We ran DFT-LDA on a neutral Ni-on-Mg antisite in MgRuNiGa (space group F-43m) (32-atom cell, from the pure elements) (remark: doubtful: it includes the strain energy of another functional's geometry) and found that its formation energy is 0.57 eV.

When a neutral missing Zn atom in K2ZnPo2 (space group No. 72) (calculated in a cell of 30 atoms) is calculated with DFT (r2SCAN), the mean outward shift of the defect site's first shell of neighbours is -0.093 Å and the largest shift of a host atom is 0.760 Å.

When Sc4Se3STe2 (space group No. 8) is calculated with r²SCAN+rVV10, the mean distance from Se to its 3 nearest neighbours is 2.677 Å and the mean distance from S to its 3 nearest neighbours is 2.772 Å.

When GeSbTe3 (space group No. 160) is calculated with hybrid DFT (HSE06) (remark: doubtful: it includes the strain energy of another functional's geometry), the formation energy is -0.05 eV per atom.

We ran DFT-LDA on Zn replacing Ag (site 2 of 2) in Ag2SbAlTe4 (space group No. 82) (on 1 of 10 sublattice sites) (remark: doubtful: it includes the strain energy of another functional's geometry) and found that its substitution energy is 0.02 eV.

When Ti3Se (space group P1) is calculated with hybrid DFT (HSE06), the density of states within about 0.4 eV of the Fermi level is 0.521 states/eV per atom.

When vanadium replacing W (14-fold site) in Ta3W4Cr (space group No. 123) (on 1 of 16 sublattice sites) is calculated with DFT (PBEsol), the density of states within about 0.4 eV of the Fermi level is 0.615 states/eV per atom.

We ran TM on a (11-20)-oriented lithium azide surface (space group No. 166) (6.5 Å thick film) and found that its ionization potential is 6.05 eV.

When the (010) surface of Cu2CdSiSSe3 (space group Cm) (4.0 Å film) is calculated with N12-SX, the electron affinity is 3.34 eV.

We ran DFT (r2SCAN) on Au8MgIn15 (space group No. 216) (remark: doubtful) and found that its density of states within about 0.4 eV of the Fermi level is 0.298 states/eV per atom.

We ran r²SCAN+SOC on the (010) surface of Hf4Zr3Ti (space group Pmn21) (12.6 Å film) and found that its work function is 3.15 eV.

When a neutral missing F atom in a sheet of ZrP2O6F2 (calculated in a cell of 33 atoms) is calculated with hybrid DFT (HSE06), the height between the outermost atoms is 6.269 Å, the mean outward shift of the defect site's first shell of neighbours is -0.033 Å and the largest shift of a host atom is 0.033 Å.